According to DFT-PBE, a sheet of In3GaSe3S (remark: doubtful) has an electron affinity of 4.4 eV. According to DFT (LDA), cubic CsO₄Cl ([110] axis strained uniaxially by -1%) has an energy relative to the unstrained cell of 0.126 meV/atom and a uniaxial stress, positive in tension of -0.210 GPa. According to DFT (LDA), tetragonal LaSc₂S₄I [P4/mmm, no. 123] has an elastic constant C13 of 37.83 GPa, an elastic constant C33 of 77.49 GPa, an elastic constant C44 of 5.85 GPa, a Poisson's ratio (Hill average) of 0.385, a longitudinal speed of sound in a polycrystal of 4.781 km/s and a transverse speed of sound in a polycrystal of 2.070 km/s. At the DFT (LDA) level, monoclinic RuCoCu₄Al₆ [P2/m, no. 10] shows a volume of 13 Å³ per atom. According to PBE+D3, trigonal InGaSb₂ [P3m1, no. 156] (-1% (0001) biaxial strain) has a volume of 32 Å³ per atom. At the DFT-PBE level, ferroelectric LiNbO3 [R3c] (+2.4% uniaxial strain along [0001], other dimensions held) shows a hole mass (harmonic mean over directions) of 2.117 m_e, an energy relative to the unstrained cell of 3.636 meV/atom and a uniaxial stress, positive in tension of 4.888 GPa. According to DFT (LDA), monoclinic In₅GaN₆ [Cm, no. 8] ([001] axis strained uniaxially by -1.6%) has an energy relative to the unstrained cell of 1.854 meV/atom and a uniaxial stress, positive in tension of -2.366 GPa. According to DFT-PBE, Nb3Mo5N8 [Cm] (+0.8% uniaxial strain along [100]) has a volume of 10 Å³ per atom. At the PET-OMat-S (machine-learned potential) level, rhombohedral MgZnNI [R3m, no. 160] shows an elastic constant C11 of 146.2 GPa, an elastic constant C12 of 46.68 GPa, an elastic constant C13 of 17.22 GPa, an elastic constant C33 of 85.38 GPa and an elastic constant C44 of -22.07 GPa. At the PET-OMAD-S (machine-learned potential) level, tetragonal Ru₂Ir₂Cu₃Al₇ [P4mm, no. 99] shows a volume of 13 Å³ per atom. According to DFT-PBE, HfVO4 [Pc] has a formation energy of -2.9 eV per atom. According to DFT-PBEsol, monoclinic Sc₃Al₂InN₆ [C2/m, no. 12] (fixed Sc₃Al₂GaN₆ cell) has a mean distance to the nearest neighbour of 2.077 Å and a mean distance from the In site to its 6 nearest neighbours of 2.250 Å.